First-principles data

Mg3BeSeTeS2 (Cm) (under uniaxial strain of +0.8% in the [010] direction) was studied in HSE06+BSE, where its RI at 589 nm (incl. excitons) equals 2.502.
rock-salt SrO (Fm-3m) (-2.4% uniaxial strain along [111], other dimensions held) was studied in HSE06+BSE, where its RI at 589 nm (incl. excitons) equals 2.078. In the lab, unstrained SrO (rock-salt, Fm-3m) shows a refractive index of 1.87 (at 589 nm).